Calculated properties

At the DFT (PBEsol) level, Sr3STeSe (P2/m) (remark: doubtful) shows a m_e* of 0.36 m_0.
At the TASK level, GeBi₂Se₄ (R3̄m, #166) shows a m_e* of 0.20 m_0.
At the r2SCAN meta-GGA level, Cs₂SCl₄Br₂ (I4/mmm, #139) shows a m_e* of 0.60 m_0.
According to HISS, Al₃AsSb₂ (I4̄m2, #119) has a m_e* of 0.22 m_0.
According to r2SCAN-L, Y4Hf2ZrO12 (P1) (remark: doubtful) has a m_e* of 2.05 m_0.
At the r2SCAN meta-GGA level, Cu₂HfSe₃ (C2/m, #12) shows a m_e* of 0.80 m_0.
According to DFT (PBEsol), In₂GaBNP₃ (P1, #1) (remark: doubtful: the gap is so narrow that the bands may be inverted) has a m_e* of 0.21 m_0.
At the MS1 level, GaAlSTe₂ (Cc, #9) shows a m_e* of 0.45 m_0.